Q: What does DFT (r2SCAN) give for BaCaMo2O8 in I-4?
A: The formation energy is -2.77 eV/atom.

Q: What does hybrid DFT (HSE06) give for B4AlP3As2 in Imm2, orthorhombic (remark: doubtful: it includes the strain energy of another functional's geometry)?
A: The formation energy is -0.27 eV/atom.

Q: What does PBEsol+D3(BJ) give for Ga2Al2Sb3P in Pm, monoclinic (remark: doubtful: it includes the strain energy of another functional's geometry)?
A: The formation energy is -0.11 eV/atom.

Q: What does DFT-PBEsol give for FePt4Pd4 in I4/mmm, tetragonal?
A: The formation energy is -0.10 eV/atom.

Task: estimate the DFT (r2SCAN) result for AgRh5Se8 in F-43m.
Answer: formation energy -0.43 eV/atom

Task: estimate the hybrid DFT (HSE06) result for ScCr2Ga4 in I4/mmm, tetragonal (remark: doubtful: it includes the strain energy of another functional's geometry).
Answer: formation energy -0.17 eV/atom

Task: estimate the MACE-MPA-0 (machine-learned potential) result for Ti3IrRh2 in P4/mmm, tetragonal.
Answer: formation energy -0.79 eV/atom

Q: What does r2SCAN-L give for LaSc3O6 in R3 (remark: doubtful: the cell isn't fully relaxed)?
A: The formation energy is -3.69 eV/atom.